[r²SCAN-D4//ωB97X-D3(BJ)] dissociative ionisation of gas-phase Ge2H6 by electron impact, giving GeH3⁺, neutral GeH3 and 2 outgoing electrons (remark: not checked against measurements): reaction threshold energy from thermochemistry at 0 K = 10.99 eV
[harmonic transition-state theory on r²SCAN+rVV10//rev-vdW-DF2] the reaction H2O* → OH* + H* on Mo(110) precovered with 6.2 Br per nm², 1.12 nm² cell (remark: the same calculation in rev-vdW-DF2 missed its lab check on clean surfaces' barriers): decadic logarithm of the forward rate coefficient in s⁻¹ at 200 °C = 7.9, decadic logarithm of the forward rate coefficient in s⁻¹ at 300 °C = 8.7, decadic logarithm of the forward rate coefficient in s⁻¹ at 400 °C = 9.3, base-10 logarithm of the per-site reverse rate constant in s⁻¹ at 300 °C and unit coverages = -2.5